Computed values

Formula & Case & Theory & Remark & Electrostatic potential step (vacuum above minus below) [mV] \\
\hline
a bilayer of PtSSe (S-Pt-Se from the bottom) on ZrS2 in AbC CbA stacking & sites lettered from the bottom, anions in capitals, strained to a common lattice & rev-vdW-DF2 & not checked against measurements & 878.0 \\
heterobilayer of PtSSe over PtSe$_2$, stacked AbC BaC, with atomic planes S, Pt, Se from the bottom up in the upper layer & stacking listed bottom to top, anions in uppercase, layers strained to a common in-plane lattice constant & HSE06-D3(BJ) on r2SCAN+rVV10 geometries & not checked against measurements & 523.1 \\